DFT results

## wurtzite CdS, [11-20] axis strained uniaxially by -0.8%
PBEsol results
average Poisson strain: 0.289 %